PBEsol run on (010) Sc4V23NiGe24 surface (#5), without spin polarization finished: surface energy σ = 1.78 J/m²
r2SCAN run on (20-1) Ba2GdMoO6 surface (#87) finished: surface energy σ = 0.99 J/m²
r2SCAN run on (21-30) YAgO2 surface (#194) finished: surface energy σ = 1.01 J/m²
PBEsol run on (10-12) Mo2Co3Si surface (#194), without spin polarization finished: surface energy σ = 3.16 J/m²
r2SCAN run on (100) Cu2HgSnSeS3 surface (#8) finished: surface energy σ = 0.42 J/m²
r²SCAN+rVV10 run on calcium metaantimonate (CaSb2O6) (#136), (100) face finished: surface energy σ = 1.23 J/m²
r2SCAN run on V6CoNi (Pm-3), (211) surface, no spin finished: surface energy σ = 3.12 J/m²
r²SCAN+rVV10 run on (0001) ZrSnO3 surface (#148) finished: surface energy σ = 0.12 J/m²
r²SCAN+rVV10 run on Mg3CdSe4 (Pmn21), (210) surface finished: surface energy σ = 0.55 J/m²
r2SCAN run on (013) MoCoP surface (#62) finished: surface energy σ = 2.36 J/m²
r²SCAN+rVV10 run on (211) CuMg2InTe4 surface (#121) finished: surface energy σ = 0.56 J/m²
r²SCAN+rVV10 run on (210) ordered ZnSnAs1.5P0.5 surface (#5) finished: surface energy σ = 0.88 J/m²
r2SCAN run on (101) TiNbAs surface (#62) finished: surface energy σ = 1.87 J/m²
PBEsol run on MgZr8 (Cmcm), (201) surface finished: surface energy σ = 1.82 J/m²
r2SCAN run on (211) Ba4Pd3 surface (#220) finished: surface energy σ = 0.49 J/m²
r²SCAN+U+rVV10 run on (0001) AgRhO2 surface (#194) finished: surface energy σ = 1.47 J/m²